compound & symmetry & system & method & remark & result \\
\hline
Li2HOI & Pnma & (001) surface, 6.5 Å film & DFT-r2SCAN & - & electron affinity 1.7 eV \\
ZrTiV2Co4Si4 & Pm & - & DFT (LDA) & doubtful: it includes the strain energy of another functional's geometry & energy of formation -0.7 eV per atom \\
rock-salt LiCl & Fm-3m & (001) surface, 7.7 Å film & PET-OMAD-S+D3(BJ) (machine-learned potential) & - & surface energy 0.4 J/m² \\
PbO-type FeTe & - & nanosheet, 1-layer-thick film & PBE+D3(BJ) & - & largest spin moment on one atom 1.856 μB \\
AlCu & R-3m & Fe at the Cu position, 1 of 16 replaced & DFT (LDA) & - & lattice constant a 2.717 Å; lattice constant c 12.05 Å; mean distance from the doped site to its 12 nearest neighbours 2.616 Å; change in volume per atom -0.876 % \\
TaW & Cmmm & (100)-oriented surface, 11.2 Å thick film & DFT-PBE & - & density of states within about 0.2 eV of the Fermi level 1.087 states/eV per atom \\
Al$_3$AsP$_2$ & Pmn2$_1$ & - & DFT-PBE & - & lattice constant a 3.946 Å; lattice constant b 11.85 Å; lattice constant c 5.571 Å; density 2.777 g/cm³; mean distance to the nearest neighbour 2.397 Å; shortest distance between two atoms 2.383 Å \\
MnNiO2 & P4/mmm & (110) surface, 8.7 Å film & rigid-ion Morse (force field) & not the ground state & surface energy 1.0 J/m² \\
B32 LiZn & - & Ga at the Zn position, 1 of 16 replaced & DFT-PBE & - & lattice constant a 6.170 Å; mean distance from the doped site to its 8 nearest neighbours 2.682 Å; change in volume per atom 0.298 % \\
Al$_4$Li$_5$ & P-3m1 & (11-20)-oriented surface, 4.5 Å thick film & DFT-PBE & doubtful & density of states within about 0.2 eV of the Fermi level 0.244 states/eV per atom \\
rock salt BiSc & - & (110)-oriented surface, 10.5 Å thick film & revPBE & - & density of states within about 0.2 eV of the Fermi level 0.388 states/eV per atom \\
HfZrO4 & I41/a & Ta substituting for Hf, 1 in 4 & r²SCANh & - & calculated widest gap near the Fermi level 4.108 eV; calculated gap between filled and empty levels 0.884 eV; net spin moment of the cell 0.999 μB; largest spin moment on one atom 0.727 μB \\
w-BN & P6$_3$mc & neutral N interstitial, in the boron-rich limit, using a cell of 36 atoms & DFT-PBE & doubtful: it includes the strain energy of another functional's geometry & defect formation energy 12.1 eV \\
alpha-cristobalite GeO$_2$ & P4$_1$2$_1$2 & Sb at the Ge position, 1 of 8 replaced & PBE+D3 & - & net spin moment of the cell 1 μB; largest spin moment on one atom 0.181 μB \\
As$_4$BaCaPd$_4$ & I4/mmm & - & MACE-MPA-0 (machine-learned potential) & - & volume 21 Å³ per atom \\
GeSe & - & nanosheet & SCAN & - & electron affinity 3.3 eV \\